Computed values

| Compound | Symmetry | Case | Theory | Thermopower at 600 K for electron doping of 10²¹ cm⁻³ in the DOS scattering model [μV/K] | Thermopower at 600 K for hole doping of 10²¹ cm⁻³ in the DOS scattering model [μV/K] |
|---|---|---|---|---|---|
| rhombohedral Co<sub>5</sub>Ta<sub>2</sub>Hf<sub>3</sub>Li<sub>3</sub>Ge<sub>5</sub> | R3m, No. 160 | temperature: 600, bands: hse06, doping: 21 | Boltzmann transport with scattering in proportion to the density of states (r2SCAN's bands fitted to HSE06's, with spin-orbit coupling) | -147 | 110 |
| Li3Ti3Ta2Co5Ge5 | C2 | - | Boltzmann transport with scattering in proportion to the density of states (r2SCAN's bands fitted to HSE06's, with spin-orbit coupling) | -120 | 130 |
| rhombohedral AuOCl | R-3, No. 148 | temperature: 600, bands: hse06, doping: 21 | Boltzmann transport with scattering in proportion to the density of states (r2SCAN's bands fitted to HSE06's, with spin-orbit coupling) | -62 | 279 |
| orthorhombic CuKO | Cmcm, No. 63 | temperature: 600, bands: hse06, doping: 21 | Boltzmann transport with scattering in proportion to the density of states (r2SCAN's bands fitted to HSE06's, with spin-orbit coupling) | -100 | 183 |